Computed values

Q: What does HSE06-D3(BJ)//r2SCAN+rVV10 give for the etch step HF(g) → F (on 1 La) + H (on 1 O) (HF splitting its H-F bond, starting over La and O) on bare hexagonal La2O3(0001) (1.20 nm² cell) (remark: not checked against measurements)?
A: The ΔE (separated reactants → product) is -1.47 eV.

Q: What does r2SCAN+rVV10//rev-vdW-DF2 give for bond cleavage in CH3CH2OH* to yield CH3CH2O* and H* on Mo(110) with an acetylacetonate adlayer of 2.3 ligands nm⁻² (1.75 nm² cell, acac: acetylacetonate) (remark: not checked against measurements; the layer has a lower arrangement that the search missed)?
A: The ΔE of reaction with adsorbates at infinite separation is -1.60 eV.

Task: estimate the r2SCAN+rVV10 result for the reaction AlCl2* → AlCl* + Cl* (decomposition of an adsorbed fragment; the group's Cl moves to a surface Ge atom that is bonded to its site, and its Al atom bonds to a surface Ge atom that is two bonds from its site) at neighbouring atoms of two dimers in one row (Ge-AlCl2 and Ge-Cl) on (001)-(2×1) surface of Ge, clean away from the reaction site (2.56 nm² cell) (remark: not checked against measurements; a state with two lone dangling bonds may have a lower, spin-polarized form; the surface rearranged as it relaxed).
Answer: energy change of the reaction 0.91 eV

Task: estimate the RPBE//rev-vdW-DF2 result for the reaction Al(acac)(CH3)2* → Al(CH3)2* + acac* on Al/Cu-terminated η2-CuAl(001) (axes b < c < a) (acac: acetylacetonate) (remark: this method puts whole depositions too far uphill).
Answer: ΔE of reaction with adsorbates at infinite separation 0.39 eV

Q: What does rev-vdW-DF2 give for the reaction IrO(EtCp)* → IrO* + (EtCp)* on Ir(100) (remark: this method puts whole depositions too far uphill; an adsorbate's ring lies on the surface, and has nearly left its metal)?
A: The ΔE of reaction with adsorbates at infinite separation is -1.33 eV.

Q: What does r2SCAN+rVV10 give for the etch step *Ru + *OH + HF(g) → *Ru-F + H2O(g) (HF turning OH into H2O; once the site has reacted with 1 HF) on Ru(0001), with a quarter layer of O in hcp hollows (2×2) (1.01 nm² cell) (remark: not checked against measurements; other bonds change too)?
A: The energy of the separated products relative to the separated reactants, at the most favourable site found is 0.18 eV.

Task: estimate the rev-vdW-DF2 result for the breakdown of surface-bound SiHN(CH3)2 to adsorbed N(CH3)2 and SiH fragments on (010)-oriented ScSi (Sc/Si surface termination, unit cell edges c < a < b) (remark: not checked against measurements).
Answer: ΔE of reaction with adsorbates at infinite separation -0.42 eV

Task: estimate the rev-vdW-DF2 on r2SCAN+rVV10 geometries result for the reaction B-N + H2S → B-SH + H-N of one molecule with one B-N bond in amorphous sp²-bonded BN (at one 1.48 Å bond picked for a low transition state and for a low product, with the attacked B bonded to 3 N, and the leaving N to 3 B at angles of 102° and 143° to the bond) (remark: the same calculation in r2SCAN+rVV10 missed its lab check on reaction energies; the glass is a bond-switching model; other bonds change too).
Answer: net reaction energy E_rxn (reference: molecule in vacuum and empty glass matrix, negative values favorable) -2.01 eV

Q: What does r2SCAN+rVV10//rev-vdW-DF2 give for SiH3CH3(ads) → SiH2CH3(ads) + H(ads) on WSi2(112) (tetragonal, Si termination, Cl precoverage 8.0 nm⁻²) (1.24 nm² cell) (remark: not checked against measurements; the surface itself rearranges; the layer rearranges into a lower form than its reference; the layer rearranges into a higher form than its reference, and a lower one may exist; the layer has a lower arrangement that the search missed; may include a further rebuilding of the surface)?
A: The ΔE of reaction with adsorbates at infinite separation is 0.04 eV.

Task: estimate the r2SCAN+rVV10 result for the ligand transfer F* + Al(C2H5)3 → C2H5* + AlF(C2H5)2, which hands C2H5 to a top Al atom (originally bonded to 3 O and 3 F) on fluorinated α-Al2O3(0001), with 15.3 F per nm² (1.37 nm² cell) (remark: not checked against measurements; a surface atom is also pulled from its site; the product has a lower form).
Answer: energy of reaction between the separated reactants and the separated products 2.17 eV and E_des(product) 1.89 eV

Task: estimate the RPBE//rev-vdW-DF2 result for the reaction Ti(CH3CH(CH2)CH3)CpCl2* → TiCpCl2* + CH3CH(CH2)CH3* on Al-terminated γ-TiAl(110) (remark: this method puts whole depositions too far uphill; may include the slab's own magnetism).
Answer: ΔE of reaction with adsorbates at infinite separation -1.11 eV

Task: estimate the r2SCAN+rVV10//rev-vdW-DF2 result for the elementary step CpAl(CH3CH(CH2)CH3)2* → CpAl(CH3CH(CH2)CH3)* + CH3CH(CH2)CH3* over RuAl(110) with mixed Al/Ru termination (remark: this method puts whole depositions too far uphill; an adsorbate's ring lies on the surface, and has nearly left its metal; the slab's lower magnetic state isn't used).
Answer: ΔE of reaction with adsorbates at infinite separation -0.19 eV

Task: estimate the optB88-vdW//rev-vdW-DF2 result for the reaction Mo(NH3)I3* → MoI3* + NH3* on Mo/N-terminated β-Mo2N(001) (remark: this method puts whole depositions too far uphill; close to its periodic image, so may depend on the cell's size; the program warned about an electronic state).
Answer: ΔE of reaction with adsorbates at infinite separation -0.20 eV

Task: estimate the rev-vdW-DF2//r2SCAN+rVV10 result for the reaction C2H2(g) → C2H2* (addition to dangling bonds; one C atom bonds to each site) at two top atoms that face each other across a trough (bare Si and bare Si) on otherwise H-saturated Si(110) (1.25 nm² cell) (remark: not checked against measurements).
Answer: reaction energy ΔE, separated reactants → product -2.96 eV

Task: estimate the rev-vdW-DF2 result for the reaction Al(CH2CHCH2)(N(CH3)2)2* → Al(N(CH3)2)2* + CH2CHCH2* on Al-terminated Ni2Al3(10-11) (remark: this method puts whole depositions too far uphill).
Answer: ΔE of reaction with adsorbates at infinite separation -0.43 eV

Q: What does optB88-vdW//rev-vdW-DF2 give for the CH3NCHCCH2* → CH2CCHNCH2* + H* step on the (101) face of Al/Cu-terminated θ-CuAl2 (remark: not checked against measurements)?
A: The ΔE of reaction with adsorbates at infinite separation is 0.69 eV.

Q: What does rev-vdW-DF2 give for the carbon-depositing step CH3C* → CH3* + C* on mixed cobalt/silicon-terminated CoSi2(110) (remark: not checked against measurements)?
A: The ΔE of reaction with adsorbates at infinite separation is 0.78 eV.

Task: estimate the r2SCAN+rVV10//rev-vdW-DF2 result for the decomposition of MoO(OH)Br2* into MoO2Br2* and H* over the Mo/Si-terminated (110) facet of MoSi2 in its tetragonal phase (remark: this method puts whole depositions too far uphill).
Answer: ΔE of reaction with adsorbates at infinite separation 0.06 eV

Q: What does r2SCAN+rVV10 give for the reaction Sn-O + CH3OH → Sn-OCH3 + H-O of one molecule with one Sn-O bond in a-SnO2 (at one 1.92 Å bond picked for a low transition state, with the attacked Sn bonded to 6 O, and the leaving O to 2 Sn at an angle of 140° to the bond) (remark: this method missed its lab check on reaction energies; a learned potential made the glass; other bonds change too; the search is unsure in glasses with a metal; the attacked bond doesn't fully break)?
A: The net reaction energy E_rxn (reference: molecule in vacuum and empty glass matrix, negative values favorable) is 0.52 eV.

Task: estimate the HSE06-D3(BJ)//r2SCAN+rVV10 result for the etch step (*N)2Si(OH)2 + HF(g) → (*N)SiF(OH)2 + *NH (HF breaking the Si-N back bond; once the site has reacted with 1 H2O; the site also has a dative bond to *NH2) on NH2/NH-terminated β-Si3N4(0001) (6.0 NH2/nm², 6.0 NH/nm²) (1.50 nm² cell) (remark: not checked against measurements; includes the relief of any strain from the step before; other bonds change too).
Answer: ΔE (separated reactants → product) -1.72 eV

Q: What does optB88-vdW//rev-vdW-DF2 give for the reaction SiH3CH3* → CH3* + SiH3* on Si-terminated IrSi(011) (axes b < a < c) precovered with 7.6 Si per nm² (1.57 nm² cell) (remark: not checked against measurements)?
A: The ΔE of reaction with adsorbates at infinite separation is -0.85 eV.

Q: What does optB88-vdW//rev-vdW-DF2 give for dissociation of adsorbed SiH4 into SiH3* and H* on Si-terminated Mo3Si(110) bearing 3.7 N(CH3)2 per nm² (1.35 nm² cell) (remark: not checked against measurements; the layer rearranges into a higher form than its reference, and a lower one may exist; the search may have missed a lower arrangement of the layer)?
A: The ΔE of reaction with adsorbates at infinite separation is 0.37 eV.

Q: What does r2SCAN on r2SCAN+rVV10 geometries give for the reaction Hf-N + HCl → Hf-Cl + H-N of one molecule with one Hf-N bond in a-Hf2Si2O5N2 (at one 2.06 Å bond picked for a low product, with the attacked Hf bonded to 5 O and 1 N, and the leaving N to 1 Si and 2 Hf at angles of 100° and 120° to the bond) (remark: the same calculation in r2SCAN+rVV10 missed its lab check on reaction energies; a learned potential made the glass; other bonds change too; the search is unsure in glasses with a metal; the molecule falls apart with no barrier; the attacked bond doesn't fully break; counted from a lower form of the glass)?
A: The net reaction energy E_rxn (reference: molecule in vacuum and empty glass matrix, negative values favorable) is -1.10 eV.

Task: estimate the r2SCAN+rVV10 result for the etch step (*Sb)2(*SbF)GaF → the surface without it + GaF(g) (GaF leaving; once the site has reacted with 1 F2) on clean GaSb(110) (1.58 nm² cell) (remark: not checked against measurements; it's only for a move to another site).
Answer: ΔE_rxn (to adsorbed products) 0.89 eV

Q: What does PBE0-D3(BJ) on r2SCAN+rVV10 geometries give for the reaction Nb-O + H2 → Nb-H + H-O of one molecule with one Nb-O bond in a-Nb2O5 (mean over 3 typical bonds) (remark: the same calculation in r2SCAN+rVV10 missed its lab check on reaction energies; a learned potential made the glass; the search is unsure in glasses with a metal; reducing the cations instead may be far more favourable; at some sites the attacked bond doesn't fully break)?
A: The net reaction energy E_rxn (reference: molecule in vacuum and empty glass matrix, negative values favorable) is 1.07 eV.

Q: What does optB88-vdW//rev-vdW-DF2 give for the ring-opening step cyclo[CCHCH(O)CHCH]* -> CHCCHCHCHO* on the Pt(111) surface (remark: not checked against measurements)?
A: The ΔE of reaction with adsorbates at infinite separation is -0.55 eV.

Task: estimate the PBE0-D3(BJ) on r2SCAN+rVV10 geometries result for the reaction La-O + NH3 → La-NH2 + H-O of one molecule with one La-O bond in a-La2Si2O7 (mean over 3 typical bonds) (remark: the same calculation in r2SCAN+rVV10 missed its lab check on reaction energies; a learned potential made the glass; the search is unsure in glasses with a metal; at some sites the attacked bond doesn't fully break; at some sites it includes a lasting rearrangement of the glass).
Answer: net reaction energy E_rxn (reference: molecule in vacuum and empty glass matrix, negative values favorable) 1.10 eV

Q: What does optB88-vdW//rev-vdW-DF2 give for the dissociation of CH3OH* into CH3O* and H* on the Si-terminated HfSi(210) surface (lattice parameters b < c < a) (remark: not checked against measurements)?
A: The ΔE of reaction with adsorbates at infinite separation is -0.66 eV.

Task: estimate the rev-vdW-DF2//r2SCAN+rVV10 result for the etch step *TaF2 + *F → TaF3(g) (the Ta is an adatom, and takes F from the terrace) on Ta(110) whose terrace holds 7.3 F atoms per nm² (1.23 nm² cell) (remark: not checked against measurements; a structure isn't fully relaxed).
Answer: net reaction energy after product desorption 3.65 eV, E_des(product) 2.93 eV and negative of the adsorption energy of the gaseous product in its most stable adsorbed form found 3.16 eV

Task: estimate the r2SCAN+rVV10//rev-vdW-DF2 result for OH* → H* + O* on Hf/N-terminated HfN(100) (remark: not checked against measurements).
Answer: ΔE of reaction with adsorbates at infinite separation -0.02 eV

Task: estimate the PBE0-D3(BJ) on r2SCAN+rVV10 geometries result for the reaction Si-Si + NH3 → Si-NH2 + H-Si of one molecule with one Si-Si bond in a-SiOₓ (x = 1.75, Si40O70 model) (mean over 3 typical bonds) (remark: the same calculation in r2SCAN+rVV10 missed its lab check on reaction energies; the glass is a bond-switching model; many such bonds gave no path).
Answer: net reaction energy E_rxn (reference: molecule in vacuum and empty glass matrix, negative values favorable) 0.27 eV

Q: What does HSE06-D3(BJ)//r2SCAN+rVV10 give for the etch step (*Br)(*O)2ZnBr → the surface without it + ZnBr2(g) (ZnBr2 leaving; once the site has reacted with 2 HBr) on bare amorphous InGaZnO4 (at the Zn that starts bonded to O at 1.92, O at 2.03, Br at 2.33 and Br at 2.63 Å, whose 1.92 Å bond breaks, whose 2.03 Å bond breaks, 1.16 nm² cell) (remark: not checked against measurements; it's only for a move to another site; one patch of a glass that a learned potential made; other bonds change too)?
A: The ΔE_rxn to the adsorbed (pre-desorption) products is 0.52 eV.